DFT results

crystal & space group & functional & remark & ΔE_mix vs. Pm-3m TiCu3 and Pm-3m TiCo3 [meV/atom] \\
\hline
Co5 Cu1 Ti2 & I4/mmm, No. 139 & MACE-MPA-0 (machine-learned potential) & doubtful: the cell and its end members may not have kept one structure & -38.42 \\